Calculated properties

Calculations on C1 Mo2 N2 Nb1 in Amm2 with HSE06 hybrid DFT yield a near-Fermi-level density of states (DOS, window half-width ≈ 0.2 eV) of 0.295 states/eV per atom.

With HSE06 hybrid DFT, we obtain for TaWMo2N4 (tantalum tungsten molybdenum nitride) in Amm2 a near-Fermi-level density of states (DOS, window half-width ≈ 0.2 eV) of 0.333 states/eV per atom.

Calculations on Ge2 Pb1 Si2 in Cm with DFT (PBEsol) yield a near-Fermi-level density of states (DOS, window half-width ≈ 0.2 eV) of 0.099 states/eV per atom.

With WC, we obtain for rutile RuO2 ((001) plane strained biaxially by -1.5%) a near-Fermi-level density of states (DOS, window half-width ≈ 0.2 eV) of 0.553 states/eV per atom.